DFT results

Q: What does PBEsol+DMFT give for Ni₃Pt₅Si₄ (I-42m, no. 121)?
A: The largest lasting magnetic moment of any d shell in the paramagnetic regime is 0.077 μ_B, the largest instantaneous d-electron local moment is 0.979 μ_B and the m*/m_band is 1.161.

Q: What does PBEsol+DMFT give for 2H-CuAlO₂?
A: The largest lasting magnetic moment of any d shell in the paramagnetic regime is 0.000 μ_B and the largest instantaneous d-electron local moment is 0.364 μ_B.

Q: What does PBEsol+DMFT give for substitutional bismuth on the platinum site (Bi_{Pt}) (next to 6 Te) in VPt₃Se₆Te₂ (P-3m1, no. 164) (substituted fraction x = 1/9)?
A: The largest lasting magnetic moment of any d shell in the paramagnetic regime is 1.684 μ_B and the largest instantaneous d-electron local moment is 2.295 μ_B.

Task: estimate the PBEsol+DMFT result for Hf₅Ti₂C₇ (C2/m, no. 12).
Answer: largest lasting magnetic moment of any d shell in the paramagnetic regime 0.026 μ_B and largest instantaneous d-electron local moment 1.470 μ_B